First-principles data

According to DFT (PBEsol), AgInTe₂ (#166) has a ρλ figure of merit for basal-plane transport of 13.29 10⁻¹⁶ Ω m² and an out-of-plane (c-axis) ρλ product of 13.26 10⁻¹⁶ Ω m².

At the TPSS level, Hf₂N₂Te (#164) shows a cell volume per atom of 16.4 Å³ per atom.

At the SevenNet-0 (machine-learned potential) level, ordered Mo₀.₇₅W₀.₂₅Se₂ (#44) (remark: doubtful: it includes the strain energy of another functional's geometry) shows an enthalpy of formation of -0.68 eV atom⁻¹.

At the DFT-LDA level, GeSi₁₁ (#146) shows an arithmetic mean of the Voigt and Reuss shear moduli of 61.72 GPa, a polycrystalline Young's modulus (Hill) of 152.1 GPa, an elastic modulus C11 of 188.1 GPa, an elastic modulus C12 of 54.16 GPa and an elastic modulus C13 of 38.55 GPa.

According to r2SCAN meta-GGA, Mo₂Al (#139) has an enthalpy of formation of -0.17 eV atom⁻¹.

At the PET-OMAD-S (machine-learned potential) level, LaAgPbSb (P4/nmm) (+4.5% biaxial strain in the (110) plane) shows a cell volume per atom of 27.6 Å³ per atom.

At the r2SCAN meta-GGA level, ordered Ba₀.₅Ca₀.₅NbO₃ (#225) shows a bulk modulus of 189 GPa.

When AlSb (F-43m) is measured, the smallest direct gap is 2.22 eV (single crystal, 300 K, p-type, electroreflectance). At the HSE06@PBE level, wurtzite AlSb shows a calculated min. direct gap of 1.522 eV.

According to PET-OMat-S (machine-learned potential), Ag2MgHfSe4 (P-3m1) has a frequency of the lowest Γ-point optical mode (negative values denote imaginary frequencies) of 10.40 cm-1.

According to SevenNet-l3i5 (machine-learned potential), Ti₃Co₃GeSi₂ (#189) (at 12 GPa) has a cell volume per atom of 12.4 Å³ per atom.

According to GFN1-xTB (tight binding), zincblende AlP (+1.6% biaxial strain in the (001) plane) has a frequency of the lowest Γ-point optical mode (negative values denote imaginary frequencies) of 357.4 cm-1.

According to DFT (PBEsol), YNiGe3 (Cmmm) has a cell volume per atom of 17.5 Å³ per atom.